DFT results

Task: estimate the r²SCAN+rVV10 result for Bi3Se4 [R-3m, rhombohedral].
Answer: layer strain when freed -0.5 %, layer spacing in the crystal 12.57 Å and shortest contact between layers 3.65 Å

Q: What does r²SCAN+rVV10 give for Nb5S8 [C2/m, monoclinic]?
A: The layer strain when freed is 0.0 %, the layer spacing in the crystal is 12.39 Å and the shortest contact between layers is 3.44 Å.

Task: estimate the r²SCAN+rVV10 result for SnAsTe3 [R3m].
Answer: layer strain when freed -0.7 %, layer spacing in the crystal 10.10 Å and shortest contact between layers 3.82 Å

Q: What does r²SCAN+rVV10 give for CuAlSe2 [P-4m2]?
A: The layer strain when freed is -0.4 %, the layer spacing in the crystal is 5.69 Å and the shortest contact between layers is 3.81 Å.

Q: What does r²SCAN+rVV10 give for AsP [P3m1]?
A: The layer strain when freed is -0.5 %, the layer spacing in the crystal is 4.57 Å and the shortest contact between layers is 3.83 Å.

Q: What does r²SCAN+rVV10 give for iridium ditelluride [P-3m1, trigonal]?
A: The layer strain when freed is -3.1 %, the layer spacing in the crystal is 5.43 Å and the shortest contact between layers is 3.53 Å.